Calculated properties

reaction Mo(CH2CHCH2)Cp(CO)2* → Mo(cyclo[CCHCHCHCH])(CH2CHCH2)(CO)2* + H* on Mo(321) precovered with 6.6 CO per nm², 1.67 nm² surface supercell by harmonic transition-state theory on r2SCAN+rVV10//rev-vdW-DF2 (remark: the same calculation in rev-vdW-DF2 missed its lab check on clean surfaces' barriers; the barrier may be far too high, as the path may not begin at the reactant's lowest pose; the barrier may be too low, as DFT didn't follow the whole path; any barrier to entering the layer is left out; may be too fast, as any rise to the separated fragments isn't counted) => log10 of the reaction probability per collision from the gas (300 °C, if the layer doesn't block it) 0.0
dissociation of adsorbed NH3 to adsorbed NH2 and H on Ru(10-15) with 1.8 preadsorbed acetylacetonate ligands per nm², 1.69 nm² cell, acac: acetylacetonate by harmonic transition-state theory on rev-vdW-DF2 (remark: this method missed its lab check on clean surfaces' barriers; any barrier to entering the layer is left out) => log10 of the reaction probability per collision from the gas (300 °C, if the layer doesn't block it) 0.0
reaction Rh(C2H4)2(acac)* → Rh(CH3C(O)CHC(CH2)O)(C2H4)2* + H* on Rh(211) precovered with 7.9 O per nm², 1.78 nm² cell, acac: acetylacetonate by harmonic transition-state theory on rev-vdW-DF2 (remark: this method missed its lab check on clean surfaces' barriers; the surface itself rearranges; any barrier to entering the layer is left out; may be too fast, as any rise to the separated fragments isn't counted) => log10 of the reaction probability per collision from the gas (300 °C, if the layer doesn't block it) -5.2
reaction Ir(MeCp)(cod)* → Ir(cyclo[C(CH2)CHCHCHCH])(cod)* + H* on Ir(211) precovered with 5.5 H per nm², 1.82 nm² cell, cod: 1,5-cyclooctadiene by harmonic transition-state theory on rev-vdW-DF2 (remark: this method missed its lab check on clean surfaces' barriers; the barrier may be far too high, as the path may not begin at the reactant's lowest pose; any barrier to entering the layer is left out; may be too fast, as any rise to the separated fragments isn't counted) => log10 of the reaction probability per collision from the gas (300 °C, if the layer doesn't block it) 0.0